With r2SCAN, we obtain for monoclinic Hg2IrF8 [C2/m, No. 12] an average volume per atom of 14.1 Å³/atom.
Calculations on monoclinic NaBiCd2Cl8 [P2/m, No. 10] with r²SCAN+rVV10 yield an average volume per atom of 25.8 Å³/atom.
Calculations on AlTa3Te6 [Pnma] with r²SCAN+rVV10 yield an average volume per atom of 26.6 Å³/atom.
With r2SCAN, we obtain for tetragonal La2Sc2As2O [I4/mmm, No. 139] an average volume per atom of 21.2 Å³/atom.
Calculations on Hf2TiAuN [P4/mmm] with r2SCAN yield an average volume per atom of 15.9 Å³/atom.
Calculations on monoclinic NaSbP2S6 [P2_1, No. 4] with r2SCAN yield an average volume per atom of 23.7 Å³/atom.
Calculations on cubic LiAlCr4S8 [F-43m, No. 216] with r2SCAN yield an average volume per atom of 17.9 Å³/atom.
With r2SCAN, we obtain for rhombohedral Mn3Co2 [R-3m, No. 166] an average volume per atom of 12.3 Å³/atom.
With r2SCAN, we obtain for cubic TaVW2 [F-43m, No. 216] an average volume per atom of 15.7 Å³/atom.
With r2SCAN, we obtain for tetragonal BaAu3Ga [P4/nmm, No. 129] an average volume per atom of 23.7 Å³/atom.
Calculations on CrMn2C [P21/m] with r2SCAN yield an average volume per atom of 10.5 Å³/atom.
With r2SCAN, we obtain for HgCd(CO3)2 [C2/c] an average volume per atom of 12.1 Å³/atom.